Calculated properties

Calculations on an O atom (bonded to 2 In and 1 Ga; to 2 In and 2 Ga without the defect; 3.16 Å from the defect) at an O vacancy (charge 0; the missing O was bonded to 4 Ga; nearest metals Ga at 1.8 Å, Ga at 2.1 Å, Ga at 2.3 Å, Ga at 2.3 Å and Ga at 3.2 Å) in a-In-Ga-O (cation ratio In:Ga = 1:2) with r2SCAN (remark: such values missed their lab check; a learned potential made the glass) yield a ¹⁷O quadrupolar coupling constant C_Q of -1.94 MHz and an EFG asymmetry parameter η of 0.52.
Calculations on interstitial O at the Si-terminated NiSi2(111)/Ta-terminated WC-type TaN(0001) coincidence interface (0.88 nm² of interface per solute atom, surface cell ratio 7:12, relative rotation 10.9°, residual TaN strain -1% / -1%) with r2SCAN (remark: this method missed its lab check; an idealized interface, with no sites tried inside the TaN; the host has moments that may be an artifact; the conductor would break within itself first) yield a Rice-Wang ΔW_sep per solute, solute retained on the cleaved NiSi2 surface (< 0 embrittling) of 0.60 eV and a ΔW_sep/A, solute on the NiSi2 fracture surface of 0.11 J m-2.
With r2SCAN, we obtain for an In atom (bonded to 5 O; 3.97 Å from the defect) at an O vacancy (charge 0; the missing O was bonded to 3 In; nearest metals In at 1.7 Å, In at 2.1 Å, In at 2.3 Å, In at 3.3 Å and In at 4.0 Å) in a-In2O3 (remark: such values missed their lab check, which had only other elements; a learned potential made the glass; the structure isn't a minimum in HSE06; it may ionize in a larger cell) a quadrupole coupling constant C_Q of ¹¹⁵In of -100 MHz and an EFG asymmetry parameter η of 0.52.
Calculations on the sulfur-hydrogen pair (S_N–H_i) in wurtzite GaN (charge 0, Cs symmetry, local vibrational mode: the 2nd highest of 3) with HSE06 at r²SCAN's lattice yield a wave number within the harmonic approximation of 1373 cm-1.
Calculations on the reaction Mg(OCH3)* + F* → Mg vacancy + MgF(OCH3)(g) at a top Mg atom (originally bonded to 5 F) on MgF2(110) (1.58 nm² cell) with RPBE//r²SCAN+rVV10 (remark: not checked against measurements) yield an energy cost of releasing the etch product from the surface into the gas phase of 4.15 eV.
Calculations on the reaction MoO2Br2 → MoO2Br* + Br* at a full inhibitor layer of bis(dimethylamino)dimethylsilane (bound by SiMe2(NMe2)2 → SiC6H17N2* + ½ H2; 2.0 per nm²) on bare Mo(110) surface (lateral cell area: 1.54 nm²) with r²SCAN+rVV10 (remark: not checked against measurements; the inhibitors move aside, over an unknown barrier) yield an energy of the adsorbed products relative to the separated reactants of -4.88 eV.
Calculations on the gas-phase reaction Rh(acac)(C2H4)2 + H2 → RhH(C2H4)2 + Hacac (acac: acetylacetonato) with ωB97M-V//PBE0-D3(BJ) (remark: not checked against measurements) yield an enthalpy change of the reaction at 298 K of 130.5 kJ mol⁻¹, a ΔrG (298 K, 1 bar) of 102 kJ mol⁻¹, a ΔrG (500 K, 1 bar) of 82 kJ mol⁻¹ and a ΔrG (700 K, 1 bar) of 64 kJ mol⁻¹.
With r²SCAN+rVV10, we obtain for 1T-PtSe2 monolayer, free-standing, with adjacent upper-face and lower-face Se vacancies at minimum separation and one Li atom (at the saddle point for penetration through the sheet) a normal distance to the central plane of the 2D layer of 0.03 angstrom, a q_Bader(Li) of 0.85 e, a Hirshfeld moment on Li of 0.02 μ_B, a total magnetic moment of 1 μ_B, a shortest Li-Pt distance of 2.32 angstrom and a shortest Li-Se distance of 2.65 angstrom.
Calculations on Sc-doped wurtzite GaN with Sc on 33.3% of cation sites (film orientation (0001), biaxial strain +3%, one Ga32Sc16N48 SQS, switching path: uniform, via layered hexagonal) with r2SCAN yield a Ps = ΔP/2 along the c axis of 100.4 μC/cm2.
Calculations on the band of the twist of CH2 bonded to C and N (3 modes per cell) at the reacting site after the step Ge-H* + Hf(NEtMe)4 → Ge-Hf(NEtMe)3* + HNEtMe on Ge(100)-(2×1), with one H on each dimer atom (1.3 nm² cell) with r²SCAN+rVV10 (remark: the product may have lower forms) yield a lowest harmonic frequency in the band of 1295 cm-1 and a highest harmonic frequency in the band of 1333 cm-1.
With LDA on r²SCAN+rVV10 geometries, we obtain for anatase TiO2 (001) (bulk I41/amd, free-standing slab, 6 cation layers) (lattice relaxed parallel to the surface, original as-cut areas, both faces bare) (remark: not checked against measurements; these methods wrongly put other TiO2 phases below rutile) an energy relative to bulk rutile (P42/mnm) of 263.1 meV per cation and a bulk transformation energy from rutile (P42/mnm) to the polymorph from which the slab was cut of -35.8 meV per cation.
With RPBE//rev-vdW-DF2, we obtain for the reaction Ti(CH3CH(CH3)O)4(NH2)* → Ti(CH3CH(CH3)O)4(NH)* + H* on N/Ti-terminated TiN(100) (remark: this method puts whole depositions too far uphill) a reaction energy with each species adsorbed separately of 0.88 eV.